titanium dioxide (space group P3_221)
functional: DFT-PBEsol
unit-cell parameter a: 5.714 Å
c-axis length: 6.279 Å
D_calc: 2.241 g cm⁻³
⟨d_NN⟩: 1.810 Å
average bond length from Ti to its 4 closest atoms: 1.810 Å
measured: TiO2 (rutile, P42/mnm): density = 4.24 g/cm³ (specific gravity)

titanium tribromide (space group R-3)
functional: PBE+D3(BJ)
unit-cell parameter a: 6.297 Å
c-axis length: 18.58 Å
D_calc: 4.490 g cm⁻³
⟨d_NN⟩: 2.568 Å
mean spacing of neighbouring layers: 6.194 Å
measured: a = 6.46, c = 18.64 Å (DO5), density = 4.24 g/cm³ (rhombohedral, X-ray diffraction)

ScGaAlInO6 (space group R3), Pb substituting for Sc, 1 in 4
functional: DFT-r2SCAN
unit-cell parameter a: 5.197 Å
c-axis length: 13.53 Å
average distance from the dopant site to its 6 nearest neighbors: 2.321 Å
ΔV/V (per-atom volumes): 1.430 %

CoNi2Si6 (space group Immm), Zn substituting for Si (next to 2 Co and 2 Ni), 1 in 24
functional: DFT-PBEsol
unit-cell parameter a: 3.781 Å
unit-cell parameter b: 5.360 Å
c-axis length: 11.35 Å
average distance from the dopant site to its 4 nearest neighbors: 2.419 Å
ΔV/V (per-atom volumes): 0.445 %